Simulation summary

Task: estimate the r2SCAN+rVV10 result for Br2 Sr3 Tl2 (space group I4/mmm, no. 139).
Answer: spin polarisation of the current, negative for the minority spin 0.0 %, root-mean-square Fermi velocity 7.45 10⁵ m/s, resistivity times mean free path 27.0 10⁻¹⁶ Ω m², resistivity times mean free path, along the best axis 18.0 10⁻¹⁶ Ω m² and highest plasma frequency of any direction 4.77 eV

Task: estimate the r2SCAN+rVV10 result for Te4 Zr3 (space group P6_3/m, no. 176).
Answer: spin polarisation of the current, negative for the minority spin 0.0 %, root-mean-square Fermi velocity 3.42 10⁵ m/s, lowest plasma frequency of any direction 1.36 eV, resistivity times mean free path 64.0 10⁻¹⁶ Ω m², resistivity times mean free path, along the best axis 56.0 10⁻¹⁶ Ω m² and resistivity times mean free path, along the worst axis 89.5 10⁻¹⁶ Ω m²